According to r2SCAN molecular dynamics, the recoil ejection of Zn from the surface of initially bare wurtzite ZnO(10-10), then modified (O replaced by 2 F: 0.7 per nm²) (kick along the outward normal to the Zn atom, which has 2 Zn-O and 2 Zn-F bonds to the surface and lies 1.36 Å below the highest atom, 1.34 nm² cell at 0 K, one trajectory after a recoil of 9.324 eV, the departing fragment being the kicked atoms with any ligands that hung on them, less any that have broken away) has a rise of the leaving fragment at t = 117.8 fs of 3.55 Å and a rise of the leaving fragment at t = 144.04 fs of 4.04 Å.